Computed values

Crystal & Symmetry & Theory & Refractive index at long wavelengths & Electronic permittivity & Refractive index at 589 nm & Birefringence at long wavelengths & Birefringence at 589 nm & Onset of direct absorption at 1 per μm [eV] \\
\hline
Li2TlNpO6 & R3 & r2SCAN shifted to the HSE06 gap & 2.28 & 5.21 & 2.42 & 0.003 & 0.004 & 2.74 \\